Simulation summary

With r²SCAN+rVV10, we obtain for C₁₀H₁₈O₆ in P2₁/c a C 2p electron count per atom (filled states) of 2.7, a carbon 2p band centre (filled states only, valence band top at zero) of -4.59 eV, a H 1s electron count per atom (filled states) of 0.6, a hydrogen 1s band centre (filled states only, valence band top at zero) of -4.95 eV, an O 2p electron count per atom (filled states) of 4.8 and an oxygen 2p band centre (filled states only, valence band top at zero) of -3.48 eV.

Calculations on ScBr₃ in R-3 with r²SCAN+rVV10 yield a m* of holes parallel to the (001) plane of 3.7 m_e and a hole mass parallel to the c-axis of 0.67 m_e.

With r²SCAN, we obtain for Ag₄K₂S₃ in C2/m a shear elastic modulus of 14.7 GPa, a Young's modulus E of 39.0 GPa, a Poisson's ratio ν of 0.33, a ρ_calc of 4.88 g/cm^3, a bulk modulus of 37.6 GPa and a universal anisotropy factor A_U of 0.37.

With r²SCAN+rVV10 shifted to the HSE06 gap, we obtain for MnCeBa₂S₅ in Cmc2₁ a calculated absorption onset energy minus bandgap of 0.07 eV, an energy at which direct absorption first reaches 10 per micrometre of 2.04 eV, a 589 nm absorption coefficient due to k-conserving transitions of 13 per μm and a limiting efficiency of a 0.5-micrometre-thick solar cell based on the direct absorption spectrum of 28.6 %.

Calculations on TiFeSi in Amm2 with r²SCAN yield a mean interband ε″ (800–2500 nm) of 34.

With r²SCAN+rVV10, we obtain for C3H9NO3S in P212121 a calculated E_g (direct) of 6.37 eV.

With r²SCAN+rVV10, we obtain for Sb₃O₄F in Cc (remark: elastically unstable) a ρ_calc of 5.49 g/cm^3.

Calculations on C10H14Cu2I2N4Se2 in P21/c with r²SCAN+rVV10 shifted to the HSE06 gap yield a refractive index in the long-wavelength limit of 1.98, a high-frequency dielectric constant of 3.93, a 589 nm refractive index of 2.06, a long-wavelength refractive-index anisotropy of 0.166, a Δn(589 nm) of 0.186 and an Abbe number of 17.